LAK on r2SCAN geometries predicts that a Zn atom (bonded to 4 O; to 5 O without the defect; 3.78 Å from the defect) at an O vacancy holding two H (charge +2; as one H on metal and a hydroxyl; the missing O was bonded to 2 In, 1 Ga and 1 Zn; nearest metals In at 2.0 Å, Zn at 2.1 Å, Ga at 2.3 Å, In at 2.8 Å and Zn at 3.2 Å) in amorphous InGaZnO4 (remark: such values missed their lab check; a learned potential made the glass) has a ⁶⁷Zn quadrupolar coupling constant C_Q of -23.5 MHz.
HSE06 on r2SCAN geometries predicts that a Zn atom (bonded to 4 O at 1.90 to 2.10 Å) in amorphous Ga-Zn mixed oxide with a molar Ga-to-Zn ratio of 5:1 (sample 1, generated by quenching, no defect introduced) (remark: such values missed their lab check; a learned potential made the glass) has a ⁶⁷Zn quadrupolar coupling constant C_Q of 27.4 MHz.
HSE06 on r2SCAN geometries predicts that a Zn atom (bonded to 3 O; to 4 O without the defect; 2.38 Å from the defect) at an O vacancy holding one H (charge +1; as H on metal; the missing O was bonded to 1 Ga and 3 Zn; nearest metals Ga at 1.7 Å, Zn at 2.1 Å, Zn at 2.4 Å, Zn at 2.8 Å and Zn at 3.3 Å) in amorphous oxide with a metal composition of In:Ga:Zn = 1:3:6 (remark: such values missed their lab check; a learned potential made the glass) has a ⁶⁷Zn quadrupolar coupling constant C_Q of 56.8 MHz.
DFT-r2SCAN predicts that a Zn atom (neighbours O at 1.92, 1.97 and 2.00 Å; H at 1.75 Å; nearest metal In at 2.78 Å; 1.75 Å from the defect) at an O vacancy holding one H (charge +1; as H on metal; the missing O was bonded to 2 In and 2 Zn; nearest metals Zn at 2.0 Å, Zn at 2.1 Å, In at 2.1 Å, In at 2.4 Å and Zn at 3.4 Å) in amorphous In-Zn mixed oxide with a molar In-to-Zn ratio of 1:2 (remark: such values missed their lab check; a learned potential made the glass) has a ⁶⁷Zn quadrupolar coupling constant C_Q of 25.8 MHz and a quadrupolar asymmetry parameter ηQ of 0.74.